Calculations on the (100) surface of Na2Ta5N8 (P2/c) with r2SCAN yield an E_surf of 0.93 J/m².

Calculations on Pa2CuAu3 (#69) with PBEsol yield a shear modulus of elasticity of 67 GPa and a Young's modulus of 176 GPa.

With r2SCAN, we obtain for CuPd7O12 (#10) a max. atomic moment of 0.37 μ_B, a magnetization of 0.03 T and an unsigned degree of spin polarisation at E_F of 6 %.

Calculations on Ba2Ru7O18 (P-1) with r2SCAN yield a max. atomic moment of 1.20 μ_B and a magnetization of 0.00 T.